First-principles data

r2SCAN+rVV10 gives Sr3BiN (space group P63/mmc, hexagonal) a formation energy of -1.11 eV per atom.
DFT-r2SCAN predicts that NaTaO2 (space group P-6m2, hexagonal) has a formation energy of -2.42 eV per atom.
In experiments on GeTe (R3m), the formation enthalpy is -7.8 kcal/mol, or -0.169 eV/atom (298 K). DFT-r2SCAN gives GeTe (space group Pnma, orthorhombic) a formation energy of -0.01 eV per atom.
DFT-r2SCAN predicts that ordered W0.25Mo0.75Re (space group Pm, monoclinic) has a formation energy of 0.06 eV per atom.
Experiment gives WO2 (P21/c) a formation enthalpy of -587 kJ/mol, or -2.03 eV/atom. r2SCAN+rVV10 predicts that WO2 (space group Pbcn) has a formation energy of -2.10 eV per atom.
r2SCAN+rVV10 gives Sr3Hf2S7 (space group Cmc21, orthorhombic) (no spin) a formation energy of -2.15 eV per atom.
DFT-HSE06 gives Sr6La2Al4O15 (space group Cc, monoclinic) a formation energy of -3.11 eV per atom.
DFT-r2SCAN gives TiGe7O16 (space group Fmmm, orthorhombic) a formation energy of -1.99 eV per atom.
DFT-r2SCAN gives K4ZnO3 (space group Cc, monoclinic) a formation energy of -1.36 eV per atom.
DFT-r2SCAN gives InGaAsP (space group I212121) a formation energy of -0.42 eV per atom.
DFT-r2SCAN predicts that Sc20Zr7N26 (space group R3m, rhombohedral) has a formation energy of -2.12 eV per atom.
SCAN predicts that Ru2O3F (space group Amm2, orthorhombic) has a formation energy of -1.37 eV per atom.
DFT-r2SCAN predicts that Cs2BiVO4(O2) (space group P212121, orthorhombic) has a formation energy of -1.84 eV per atom.
DFT-r2SCAN gives FeZn3 (space group Pmmn, orthorhombic) a formation energy of 0.06 eV per atom.
DFT-r2SCAN gives ZnNi3O7 (space group R-3, rhombohedral) a formation energy of -1.03 eV per atom.
DFT-r2SCAN gives SrCa3Al16O28 (space group P2, monoclinic) a formation energy of -3.31 eV per atom.